* Sr5SnS6 (space group C2/m): DFT-HSE06 density 3.816 g/cm³, mean NN distance 2.993 angstrom, a-axis lattice constant 7.363 angstrom, b 12.76 angstrom, c-axis lattice parameter 7.363 angstrom, conventional-cell β 109.5 degrees
* ordered InGa0.5Al0.5NP (space group P1, triclinic): DFT-r2SCAN density 4.925 g/cm³, mean NN distance 2.121 angstrom, a-axis lattice constant 7.060 angstrom, b 7.099 angstrom, c-axis lattice parameter 7.283 angstrom, mean nearest-neighbor distance dNN(In) 2.197 angstrom